Simulation summary

Crystal	Case	Method	Remark	Quadrupole coupling C_Q of ¹⁷O [MHz]
amorphous InGaZnO4 of low density (5.53 g/cm³)	O atom (bonded to 1 In, 1 Ga and 1 Zn; 3.69 Å from the defect) at interstitial H (charge -1; as a hydroxyl; nearest metals Ga at 2.4 Å, Zn at 2.5 Å, Ga at 2.7 Å, In at 2.9 Å and Zn at 3.0 Å)	LAK on r2SCAN geometries	such values missed their lab check; a learned potential made the glass; metals trap two of the electrons, and in HSE06 such forms are almost never as stable as charge +1; includes a lasting rearrangement of the glass	4.45